DFT results

* ordered Hf₀.₅Ti₀.₅O₂ (P4̄2₁m, No. 113), +0.5% uniaxial strain along [100]: B3LYP calculated smallest direct gap 4.200 eV
* SnSiO4 (P2), -2.4% biaxial strain in the (100) plane: vdW-DF-cx calculated smallest direct gap 2.100 eV
* WO₃ (tungstia) (Pm3̄m, No. 221): DFT (PBE) calculated smallest direct gap 1.647 eV; vs lab value: WO3 (P21/c): smallest direct gap = 3.5 eV (direct optical gap, photoelectrochemical)
* Cd2ZnS2Se (Imm2): HSE06@PBE calculated smallest direct gap 2.081 eV
* Sn3HfF10 (Pmmm): HSE06@PBE calculated smallest direct gap 3.474 eV
* cuprite-type disilver oxide: HSE06 hybrid DFT calculated smallest direct gap 1.199 eV; vs lab value: band gap = 1.2 eV (approximate value)
* Ir₂Se₃ (iridium sesquiselenide) (Pbcn, No. 60): PBE0@PBE calculated smallest direct gap 1.490 eV
* berndtite (stannic sulfide) (P3̄m1, No. 164), -1.6% biaxial strain in the (0001) plane: GLLB-SC calculated smallest direct gap 2.971 eV; vs lab value: unstrained SnS2 (CdI2 type (C6), P-3m1): smallest direct gap = 2.88 eV (direct transition, optical absorption)
* TiO₂ (titanium(IV) oxide) (P4₂/mnm, No. 136), on the lattice of HfO2: HSE06 hybrid DFT calculated smallest direct gap 2.944 eV; vs lab value: unstrained TiO2 (anatase, I41/amd): smallest direct gap = 3.5 eV
* In2Ga6Se5S3 (P3m1), at 1 GPa: HSE06@PBE calculated smallest direct gap 1.480 eV
* Pb₂ZrSnO₆ (R3m, No. 160): HSE06@PBE calculated smallest direct gap 4.085 eV
* La₂YLuO₆ (P3m1, No. 156): HSE06@PBE calculated smallest direct gap 6.123 eV